Calculated properties

formula  symmetry  system  theory  result
TaTi5C6  No. 164  -  HSEsol  D(E) averaged from about 0.4 eV below to about 0.4 eV above EF 0.157 states/eV per atom
Ta3NbPt  No. 8  -  r2SCAN  D(E) averaged from about 0.4 eV below to about 0.4 eV above EF 0.808 states/eV per atom; highest zone-center phonon frequency of the computed cell 213.5 cm-1; excess enthalpy over a mechanical mixture of C2/m Nb4Pt and C2/m Ta4Pt 6.950 meV atom⁻¹
CrRh2Sn  No. 139  ε_[110] = +1%, uniaxial  TM  D(E) averaged from about 0.4 eV below to about 0.4 eV above EF 0.543 states/eV per atom; maximum spin magnetic moment on a single atom 2.876 Bohr magnetons
AgIn2NiSb2  F222  -  r2SCAN  D(E) averaged from about 0.4 eV below to about 0.4 eV above EF 0.454 states/eV per atom; highest zone-center phonon frequency of the computed cell 156.9 cm-1
rock-salt NbC  -  -  AM05  D(E) averaged from about 0.4 eV below to about 0.4 eV above EF 0.366 states/eV per atom
TiAu3  No. 69  -  BEEF-vdW  D(E) averaged from about 0.4 eV below to about 0.4 eV above EF 0.822 states/eV per atom
TaPt  No. 123  -  HISS  D(E) averaged from about 0.4 eV below to about 0.4 eV above EF 0.344 states/eV per atom; highest zone-center phonon frequency of the computed cell 215.4 cm-1
MoV2  No. 141  -  PBEsol  D(E) averaged from about 0.4 eV below to about 0.4 eV above EF 0.842 states/eV per atom; highest zone-center phonon frequency of the computed cell 447.1 cm-1